Calculated properties

Within PET-OMAD-S (machine-learned potential), monoclinic Ga₂Al₂SbAs₃ (space group Pm) is found to have a Hill shear modulus of 34.49 GPa, a Young's modulus (Voigt–Reuss–Hill average) of 87.14 GPa, a maximum phonon frequency at Γ (simulation cell) of 348.3 cm^-1, a mixing enthalpy with respect to R3m GaAlSb₂ and R3m GaAlAs₂ of 12.34 meV/atom, an isotropic Poisson ratio (VRH) of 0.263 and an empirically predicted hardness H_V of 5.208 GPa.

A neutral Si vacancy (site 3 of 5) in GeSi5N8 (space group Pm) (28-atom cell, from the pure elements) was studied in PBE, where its E_form equals 11.3 eV.